Calculated properties

| Compound | Symmetry | Theory | Result |
|---|---|---|---|
| triclinic H9Si3N | P-1 | r2SCAN+rVV10 | NN H–Si separation 1.48 angstrom; NN N–Si separation 1.73 angstrom |
| monoclinic Tl4TeSe4 | C2/m | r2SCAN+rVV10 | NN Te–Se separation 2.80 angstrom; NN Tl–Se separation 2.99 angstrom |
| orthorhombic ZrAt2Br | Cmcm | r2SCAN+rVV10 | NN Zr–Br separation 2.70 angstrom; NN Zr–At separation 3.01 angstrom |
| orthorhombic Ca6Pt2In | Immm | DFT (r2SCAN) | NN Ca–Pt separation 2.90 angstrom; NN Pt–In separation 2.97 angstrom; NN Ca–In separation 3.32 angstrom |
| cubic CaRh2Sn | Fm-3m | DFT (r2SCAN) | NN Ca–Rh separation 2.83 angstrom; NN Rh–Sn separation 2.83 angstrom |
| rhombohedral RbBa2Mg2F9 | R3m | DFT (r2SCAN) | NN Mg–F separation 1.93 angstrom; NN Ba–F separation 2.67 angstrom; NN Rb–F separation 2.83 angstrom |
| InCr5Se8 | C2/m | DFT (r2SCAN) | NN Cr–Se separation 2.49 angstrom; NN In–Se separation 3.44 angstrom |
| tetragonal La2MgCu4Zn3 | P-4m2 | DFT (r2SCAN) | NN Cu–Zn separation 2.45 angstrom; NN Mg–Cu separation 2.62 angstrom; NN La–Zn separation 3.22 angstrom |
| Tl3Zn2Cl2F5 | I4/mmm | r2SCAN+rVV10 | NN Zn–F separation 1.98 angstrom; NN Zn–Cl separation 2.38 angstrom; NN Tl–F separation 2.89 angstrom |
| RaHg2F8 | I422 | DFT (r2SCAN) | NN Hg–F separation 2.05 angstrom; NN Ra–F separation 2.75 angstrom |
| monoclinic C4H14O6P2Sn | P21/c | r2SCAN+rVV10 | NN H–C separation 1.09 angstrom; NN H–P separation 1.40 angstrom; NN C–O separation 1.44 angstrom; NN P–O separation 1.51 angstrom; NN Sn–C separation 2.11 angstrom |
| rhombohedral AuSb2As | R-3m | DFT (r2SCAN) | NN Au–Sb separation 2.84 angstrom; NN Sb–As separation 2.90 angstrom |
| tetragonal Sc2MgAu | P4/mmm | DFT (r2SCAN) | NN Sc–Au separation 2.98 angstrom; NN Sc–Mg separation 2.98 angstrom |
| tetragonal PdGaCrO6 | P42nm | DFT (r2SCAN) | NN Cr–O separation 1.86 angstrom; NN Ga–O separation 1.95 angstrom; NN Pd–O separation 1.97 angstrom |
| orthorhombic MgIn2 | Immm | DFT (r2SCAN) | NN Mg–In separation 3.19 angstrom |
| La3SbO4Cl4 | Pmm2 | DFT (r2SCAN) | NN Sb–O separation 2.09 angstrom; NN La–O separation 2.39 angstrom; NN La–Cl separation 3.05 angstrom |
| tetragonal Y5ZnS4 | I4/m | DFT (r2SCAN) | NN Y–S separation 2.77 angstrom; NN Y–Zn separation 2.80 angstrom |
| Ce2VWN6 | P21/c | DFT (r2SCAN) | NN V–N separation 1.96 angstrom; NN W–N separation 2.00 angstrom; NN Ce–N separation 2.36 angstrom |
| orthorhombic LaAu7Zn5 | Imm2 | DFT (r2SCAN) | shortest Zn–Zn bond length 2.59 angstrom; NN Au–Zn separation 2.63 angstrom; shortest Au–Au bond length 2.86 angstrom; NN La–Au separation 3.07 angstrom |
| monoclinic La3In2Ga4 | C2/m | DFT (r2SCAN) | shortest Ga–Ga bond length 2.46 angstrom; NN In–Ga separation 2.63 angstrom; NN La–Ga separation 3.27 angstrom |
| monoclinic NbNi2TeSe2 | P21/m | r2SCAN+rVV10 | NN Ni–Se separation 2.36 angstrom; NN Ni–Te separation 2.50 angstrom; NN Ni–Nb separation 2.58 angstrom |
| orthorhombic Y6NiS4 | Cmcm | DFT (r2SCAN) | NN Y–S separation 2.74 angstrom; NN Y–Ni separation 2.78 angstrom |
| hexagonal Nb4InC2As | P-6m2 | DFT (r2SCAN) | NN Nb–C separation 2.19 angstrom; NN Nb–As separation 2.65 angstrom; NN Nb–In separation 3.04 angstrom |
| trigonal BaLaIr | P-3m1 | r2SCAN+rVV10 | NN La–Ir separation 2.80 angstrom; NN Ba–Ir separation 3.28 angstrom |